Calculated properties

Calculations on N diffusion along the Σ13 (510)[001] symmetric tilt grain boundary in bcc Mo with r²SCAN (remark: this method missed its lab check) yield a segregation energy relative to the most stable site in bulk Mo (negative = favourable) of -1.93 eV.